Calculated properties

transition-state theory on r2SCAN+rVV10 gives the reaction HfI4 → HfI3* + I* on bare Mo(110) (1.12 nm² cell, gas at 10 Pa) (remark: this method missed its lab check on sticking probabilities; no saddle was found; the path is probably at a poor site; the product can fall back, so it assumes a further step that takes 1 s) a log10 of the net turnover frequency in s⁻¹ at 150 °C, neglecting competing reactions of -4.0, a log10 of the net turnover frequency in s⁻¹ at 250 °C, neglecting competing reactions of -3.3, a log10 of the net turnover frequency in s⁻¹ at 350 °C, neglecting competing reactions of -2.7 and a log10 of the net turnover frequency in s⁻¹ at 450 °C, neglecting competing reactions of -2.4.

r2SCAN+rVV10//rev-vdW-DF2 predicts that the reaction SiH3I* → SiH2I* + H* on Si-terminated ZrSi2(021) (axes c < a < b) (remark: not checked against measurements) has a ΔE_rxn (species adsorbed separately) of -1.45 eV.

ωB97X-D3(BJ) gives the reactant complex of the gas-phase reaction Hf(CH3O)(MeCp)2(CH3) + C6H5OH → Hf(OC6H5)(CH3O)(MeCp)(CH3) + MeCpH (singlet; second reactant: a molecular model of a phenolic hydroxyl; surface modeled: an oxidised carbon mask, or a resist; MeCpH: 1-methylcyclopentadiene) a separation of the hydrogen and carbon atoms between which the reaction forms a bond of 3.05 Å and a Mayer bond index of the H-C bond that the reaction creates of 0.00.

B3LYP-D4/C-PCM predicts that the intermediate in the aqueous cleavage of the Zn-O bond of Zn(OH)(H2O)2-OSn(OH)3 (a cluster model of an oxide of In, Ga, Zn or Sn, such as IGZO or ITO) by F⁻ (3 further explicit waters, etchant at 1 mol/L, a path on which the metal first binds the new group; at this point: with the bond whole and a new group other than water on the metal) has a Zn–O distance to the leaving group of 2.003 Å, a Zn-F bond length (entering group) of 1.913 Å and an angle between the newly formed bond and the leaving-group bond of 135 degrees.

optB88-vdW//rev-vdW-DF2 predicts that SiCl2 adsorbed on Si-terminated CoSi2(111) (remark: the same calculation in rev-vdW-DF2 missed its lab check) has a binding energy to the surface (negative if bound) of -2.19 eV and a formation energy (gas-phase references: HCl, SiH4, H2) of -2.44 eV.

ωB97M-V//ωB97X-D3(BJ) gives BBr2(SH)⁻(g) → BBr2(g) + SH⁻(g) (remark: not checked against measurements) a dissociation energy at 0 K of 2.70 eV.

r2SCAN+rVV10 predicts that acetone adsorbed on amorphous HfO2 with 6.7 OH per nm² (molecular adsorption, coverage 0.84 nm⁻²) (remark: one small patch, and a learned potential made the glass; a bond of the surface opens) has an E_def(surface) of 2.96 eV, an adsorbate deformation energy of 1.92 eV, an interaction energy of the strained adsorbate and surface in the distortion/interaction analysis of -5.99 eV and an adsorption energy contribution from nonlocal vdW correlation of -0.38 eV.

r2SCAN+rVV10 predicts that the etch step *RuF4 + *F → RuF5(g) (the Ru is an adatom, and takes F from the terrace) on Ru(0001) with 8.9 F per nm² on its terrace (1.01 nm² cell) (remark: not checked against measurements; the open-shell product is less sure) has an energy of reaction with the products at infinite separation of 3.71 eV and a desorption energy of the gaseous reaction product of 3.78 eV.

PBEsol + Boltzmann transport predicts that hcp Ru(0001) surface covered by a thin TiN layer quenched from the melt (layer coverage 43 nm⁻², mean over 2 configurations, surface supercell area 101 Å²) (remark: the same calculation in r2SCAN missed its lab check; a learned potential made the layer; so thin a layer can crystallize, which makes the result depend on the cell) has a diffusivity of surface scattering, 1 - p (0 if perfectly specular) of 0.675 and a resistivity size-effect coefficient per surface, Δρ × t, thick-film limit of 4.85 μΩ cm nm.

r²SCAN gives an O atom (bonded to 3 In and 1 Zn; 3.69 Å from the defect) at an O vacancy (charge +2; the missing O was bonded to 2 In and 2 Zn; nearest metals In at 2.2 Å, In at 2.3 Å, Zn at 2.4 Å, Zn at 2.8 Å and Zn at 3.0 Å) in amorphous mixed oxide of indium, gallium and zinc in the atomic proportions 3:1:1 (remark: such values missed their lab check; a learned potential made the glass) a ¹⁷O quadrupolar coupling constant C_Q of -2.24 MHz and an asymmetry parameter of the nuclear quadrupole interaction of 0.39.

PBEsol + Boltzmann transport predicts that C54 TiGe2 (space group Fddd) (with a the shortest axis and c the longest) (remark: the same calculation in r2SCAN missed its lab check) has an a-axis phonon-limited resistivity at 373 K of 15.9 uOhm cm, a ρ_ph along the b axis at 373 K of 18.6 uOhm cm, an electron-phonon resistivity at 373 K along [001] of 16.9 uOhm cm and a ρ_ph,avg at 373 K (average over directions) of 17.1 uOhm cm.

rev-vdW-DF2 predicts that an adlayer of AlF on Rh(111) (1.01 nm² cell) has a work function for an areal density of 11.9 adsorbates per nm² of 4.70 eV, a layer-averaged Bader charge of the adsorbates at a surface density of 11.9 nm⁻² of 1.19 e, a work function for an areal density of 13.9 adsorbates per nm² of 5.03 eV, a work function for an areal density of 14.9 adsorbates per nm² of 4.38 eV, a work function for an areal density of 15.9 adsorbates per nm² of 3.98 eV and a layer-averaged Bader charge of the adsorbates at a surface density of 15.9 nm⁻² of 1.28 e.

HSE gives oxygen at an interstitial site next to zinc at a substitutional site in c-silicon (charge -1, spin 1/2, about Cs symmetry, nucleus: O with 2 Si at 1.63 Å, part of the defect, 1.63 Å from the atom with the most spin) an isotropic ¹⁷O HFCC of -36.0 MHz, a uniaxial hyperfine constant b of the oxygen-17 nucleus (A∥ = a + 2b) of -6.40 MHz, a ¹⁷O nuclear quadrupole coupling e²Qq/h of -5.32 MHz, a nuclear quadrupole coupling asymmetry η of 0.32, a Voronoi spin population of the atom of 0.046 electrons and a PAW-sphere s spin population of the atom of 0.004 electrons.

RPBE//rev-vdW-DF2 predicts that SiCl2N(CH3)2 adsorbed on Si-terminated C49-TiSi2(021) (axes a < c < b) (remark: the same calculation in rev-vdW-DF2 missed its lab check) has a formation energy with respect to gaseous CH4, NH3, SiH4, HCl and H2 of 0.66 eV.

TASK predicts that O-vacancy defect near the interface of an amorphous SiO2 film on amorphous InGaZnO4 (model #2) (within non-crystalline SiO2, 5.7 Å from interface no. 1) (remark: one site in one model; the same calculation in HSE06 missed its lab check) has a Fermi level above the amorphous InGaZnO4 VBM at which charge states +2 and 0 have equal formation energy of 1.14 eV.

r2SCAN+rVV10 gives SiPh(OMe)3 adsorbed on W(110), with half a layer of O in threefold hollows (2×1) (molecular adsorption, coverage 0.59 nm⁻²) (remark: not checked against measurements) a ΔE_ads (negative means binding) of -1.59 eV.